| compound | symmetry | system | method | mean density of states in a window of roughly ±0.4 eV centred on E_F [states/eV per atom] |
|---|---|---|---|---|
| C4 Ti2 V1 W1 | R-3m | point defect Va_C^0 (next to 3 Ti and 3 V), 32-atom cell | DFT (PBEsol) | 0.383 |
| Zr4GeP2 | P21/m | neutral Zr vacancy (next to 2 Ge and 2 P), 28-atom cell | DFT (PBEsol) | 0.547 |
| Ni4 P2 Zr1 | P42/mnm | - | r2SCAN+rVV10 | 0.673 |
| Ca5 Sr1 Zn6 | C2/m | - | HSE06 hybrid DFT | 0.535 |
| Mg1 Ti1 Zn6 | P4/mmm | point defect V_Mg^0, 32-atom cell | DFT (PBEsol) | 0.589 |
| In1 Mg3 | P63/mmc | point defect Sn_In, 1 in 12 | OFR2 | 0.432 |
| Au5 Cu4 | I4/mmm | - | OFR2 | 0.277 |
| Cu4 Rh1 Ti1 | F-43m | - | r2SCAN+SOC | 0.621 |